DFT results

Calculations on BaPdCuGa (R3m) with DFT (r2SCAN) yield a formation energy of -0.5 eV per atom.

Calculations on ScPtAuCu (Pmmm) (+1.5% biaxial strain in the (001) plane) with LAK yield a mean density of states in a window of roughly ±0.2 eV centred on EF of 0.585 states/eV per atom and an average band velocity magnitude at EF of 4.401 10⁵ m/s.

With PET-OMat-S (machine-learned potential), we obtain for Hf4AlC2As (P-6m2) a bulk modulus of 148 GPa.

Calculations on Y2Mn3CoSi4 (P-4m2) with SevenNet-l3i5 (machine-learned potential) yield a frequency of the lowest Γ-point optical mode (negative values denote imaginary frequencies) of 100.6 cm^-1.

Calculations on CuPdAu2In (P3m1) with hybrid DFT (HSE06) yield an average volume per atom of 18 A^3/atom.

With hybrid DFT (HSE06), we obtain for antiperovskite Ca3SnO (Pm-3m) (at 2 GPa) a computed band-gap energy of 0.4 eV.

Calculations on C2H4N2Se2 (P21/c) with DD-r2SCANH yield a computed minimum direct band gap of 3.652 eV.

Calculations on LaIr2In2 (I4/mmm) with SOGGA yield a mean density of states in a window of roughly ±0.2 eV centred on EF of 0.543 states/eV per atom.